formula & space group & method & V/N [Å3/atom] \\
\hline
rhombohedral IrCo$_{2}$Pt & R$\bar{3}$m, no. 166 & r²SCAN & 13.1 \\
cubic ZrFePd$_{4}$ & F$\bar{4}$3m, no. 216 & EAM (force field) & 15.8 \\
monoclinic Fe$_{3}$PdPt$_{3}$Ni$_{2}$ & Cm, no. 8 & EAM (force field) & 12.6 \\
monoclinic ZnInAl$_{10}$ & C2/m, no. 12 & r2SCAN+D3(BJ)-ATM & 16.4 \\
ScNiCuSn & F-43m & LAK & 16.2 \\
K4H3F & I4/mmm & SevenNet-0+D3(BJ) (machine-learned potential) & 20.7 \\
hexagonal NbBC & P$\bar{6}$m2, no. 187 & r²SCAN & 9.3 \\
monoclinic Cu$_{2}$ZnSiS$_{3}$Te & Cc, no. 9 & SevenNet-0 (machine-learned potential) & 20.4 \\
BaBi2B2O7 & R32 & HSE & 14.5 \\
In2S & P31m & GGA-PBEsol & 24.3 \\
tetragonal TaPd & P4/mmm, no. 123 & GGA-PBEsol & 15.8 \\
monoclinic SrCa$_{2}$Cu$_{3}$O$_{6}$ & C2/m, no. 12 & GGA-PBEsol & 12.0 \\